Simulation summary

Y6As5S (space group No. 12) by LDA (VWN) => density of states within about 0.4 eV of the Fermi energy 0.186 states/eV per atom
FePd2Ni5 (space group No. 139) by HSE06 (remark: doubtful: the run may have ended in a false, metastable or unconverged electronic or spin state) => density of states within about 0.4 eV of the Fermi energy 0.316 states/eV per atom, spin polarization around the Fermi energy -30.79 %, maximum local spin moment 3.506 μ_B
Y2PtZn5 (space group P21/m), Au substituting for Zn (9-fold site), 1 in 20 by r2SCAN => density of states within about 0.4 eV of the Fermi energy 0.469 states/eV per atom
MnFe9CoPt (space group No. 99), point defect Al_Fe (site 2 of 6), 1 in 18 by r2SCAN => density of states within about 0.4 eV of the Fermi energy 0.564 states/eV per atom, spin polarization around the Fermi energy -46.67 %, maximum local spin moment 3.374 μ_B
La3ZrSb5 (space group No. 193), point defect V_Sb^{×} (8-fold site), 36-atom cell by r2SCAN => density of states within about 0.4 eV of the Fermi energy 0.324 states/eV per atom
Ru5AuGa6 (space group No. 71) by optB88-vdW => density of states within about 0.4 eV of the Fermi energy 0.486 states/eV per atom
SrHf7C8 (space group No. 123), far pair by rSCAN => density of states within about 0.4 eV of the Fermi energy 0.273 states/eV per atom
Mo5Si3 (space group C2/c), Ga substituting for Si (next to 8 Mo and 2 Si), 1 in 12 by PBEsol => density of states within about 0.4 eV of the Fermi energy 0.635 states/eV per atom
Nb2AuC (space group R-3m) by r2SCAN => density of states within about 0.4 eV of the Fermi energy 0.492 states/eV per atom
Zr5CuSb3 (space group P63/mcm), neutral Cu vacancy, 36-atom cell by HSE06 => density of states within about 0.4 eV of the Fermi energy 0.484 states/eV per atom
Ba2CuGa3Al4 (space group No. 21), point defect Si_Ga (5-fold site), 1 in 9 by HSE06 => density of states within about 0.4 eV of the Fermi energy 0.281 states/eV per atom
TaPd2Au (space group No. 69) by LDA => density of states within about 0.4 eV of the Fermi energy 0.581 states/eV per atom